{"formula": "Fr2ScTe3", "sg": "Cmcm", "xc": "r2SCAN+rVV10", "number of electrons in occupied 3d states per Sc atom": 1.7, "Sc 3d-band center vs. E_F (occupied states) [eV]": -2.07, "number of electrons in occupied 5s states per Te atom": 1.8, "Te 5s-band center vs. E_F (occupied states) [eV]": -10.67, "number of electrons in occupied 5p states per Te atom": 4.8, "Te 5p-band center vs. E_F (occupied states) [eV]": -2.06}
{"formula": "BaCo4Sn12", "sg": "Im-3", "xc": "DFT-r2SCAN", "number of electrons in occupied 5p states per Ba atom": 5.9, "Ba 5p-band center vs. E_F (occupied states) [eV]": -13.43, "number of electrons in occupied 3d states per Co atom": 8.0, "Co 3d-band center vs. E_F (occupied states) [eV]": -1.60, "number of electrons in occupied 5s states per Sn atom": 1.6, "Sn 5s-band center vs. E_F (occupied states) [eV]": -6.88}
{"formula": "TbZn2PN4", "sg": "I-42m", "xc": "DFT-r2SCAN", "number of electrons in occupied 2p states per N atom": 4.5, "band center ε_2p − E_VBM of occupied N states [eV]": -3.54}
{"formula": "Ru2ZnP", "sg": "Cmcm", "xc": "DFT-r2SCAN", "number of electrons in occupied 4d states per Ru atom": 7.5, "Ru 4d-band center vs. E_F (occupied states) [eV]": -2.88, "number of electrons in occupied 3d states per Zn atom": 10, "Zn 3d-band center vs. E_F (occupied states) [eV]": -7.36, "number of electrons in occupied 3p states per P atom": 3.3, "P 3p-band center vs. E_F (occupied states) [eV]": -5.89}
{"formula": "La4CoRh", "sg": "C2/m", "xc": "DFT-r2SCAN", "number of electrons in occupied 5d states per La atom": 2.2, "La 5d-band center vs. E_F (occupied states) [eV]": -1.63, "number of electrons in occupied 4f states per La atom": 0.2, "La 4f-band center vs. E_F (occupied states) [eV]": -1.69, "number of electrons in occupied 3d states per Co atom": 8.0, "Co 3d-band center vs. E_F (occupied states) [eV]": -1.59}
{"formula": "Ag2Au3Ge", "sg": "P21/m", "xc": "DFT-r2SCAN", "number of electrons in occupied 4p states per Ge atom": 3.0, "Ge 4p-band center vs. E_F (occupied states) [eV]": -4.06}
{"formula": "CoZnSb", "sg": "F-43m", "xc": "DFT-r2SCAN", "number of electrons in occupied 5p states per Sb atom": 3.8, "Sb 5p-band center vs. E_F (occupied states) [eV]": -3.91}
{"formula": "Nb2Ga", "sg": "I4/mcm", "xc": "DFT-r2SCAN", "number of electrons in occupied 4d states per Nb atom": 4.2, "Nb 4d-band center vs. E_F (occupied states) [eV]": -1.96, "number of electrons in occupied 4s states per Ga atom": 1.0, "Ga 4s-band center vs. E_F (occupied states) [eV]": -7.23, "number of electrons in occupied 4p states per Ga atom": 2.3, "Ga 4p-band center vs. E_F (occupied states) [eV]": -2.96}
{"formula": "ordered SrIn0.5Ga0.5", "sg": "P4/mmm", "xc": "DFT-r2SCAN", "number of electrons in occupied 4p states per Ga atom": 2.6, "Ga 4p-band center vs. E_F (occupied states) [eV]": -1.24}
{"formula": "HfNbNi2Si4", "sg": "P4mm", "xc": "DFT-r2SCAN", "number of electrons in occupied 3p states per Si atom": 2.8, "Si 3p-band center vs. E_F (occupied states) [eV]": -3.85}
{"formula": "La4PtPS2", "sg": "P2/m", "xc": "r2SCAN+rVV10", "number of electrons in occupied 3p states per P atom": 3.8, "P 3p-band center vs. E_F (occupied states) [eV]": -2.39, "number of electrons in occupied 3p states per S atom": 4.5, "S 3p-band center vs. E_F (occupied states) [eV]": -4.28}
{"formula": "Ca2Mg6Sn3", "sg": "P-62m", "xc": "DFT-r2SCAN", "number of electrons in occupied 5s states per Sn atom": 1.7, "Sn 5s-band center vs. E_F (occupied states) [eV]": -7.44, "number of electrons in occupied 5p states per Sn atom": 4.4, "Sn 5p-band center vs. E_F (occupied states) [eV]": -2.12}
{"formula": "LaPtIn5", "sg": "P4/mmm", "xc": "DFT-r2SCAN", "number of electrons in occupied 5s states per In atom": 1.1, "In 5s-band center vs. E_F (occupied states) [eV]": -5.65, "number of electrons in occupied 5p states per In atom": 1.9, "In 5p-band center vs. E_F (occupied states) [eV]": -3.23}
{"formula": "Eu2RuH6", "sg": "Fm-3m", "xc": "DFT-r2SCAN", "number of electrons in occupied 5d states per Eu atom": 1.3, "band center ε_5d − E_VBM of occupied Eu states [eV]": -4.76, "number of electrons in occupied 4f states per Eu atom": 6.9, "band center ε_4f − E_VBM of occupied Eu states [eV]": -0.13, "number of electrons in occupied 4d states per Ru atom": 7.4, "band center ε_4d − E_VBM of occupied Ru states [eV]": -3.40}
{"formula": "La8Sn3Sb3", "sg": "C2", "xc": "r2SCAN+rVV10", "number of electrons in occupied 5d states per La atom": 2.1, "La 5d-band center vs. E_F (occupied states) [eV]": -2.02, "number of electrons in occupied 4f states per La atom": 0.1, "La 4f-band center vs. E_F (occupied states) [eV]": -1.53, "number of electrons in occupied 5s states per Sn atom": 1.3, "Sn 5s-band center vs. E_F (occupied states) [eV]": -7.02}
{"formula": "CrNi5Ir2", "sg": "Pbam", "xc": "DFT-r2SCAN", "number of electrons in occupied 3d states per Cr atom": 5.0, "Cr 3d-band center vs. E_F (occupied states) [eV]": -2.36, "number of electrons in occupied 3d states per Ni atom": 8.8, "Ni 3d-band center vs. E_F (occupied states) [eV]": -2.17, "number of electrons in occupied 5d states per Ir atom": 8.0, "Ir 5d-band center vs. E_F (occupied states) [eV]": -3.65}